DFT results

r2SCAN+rVV10 with HSE06 band edges run on HgCdTe2(100) [P-4m2] [zincblende (110)]/ZnGeP2(110) [I-42d] heterointerface finished: valence band lineup (HgCdTe2 measured from ZnGeP2) = 0.08 eV, conduction band lineup (HgCdTe2 measured from ZnGeP2) = -1.35 eV
r2SCAN run on RuB2 on AlAs(001) finished: interface energy E_int = 1.68 J m-2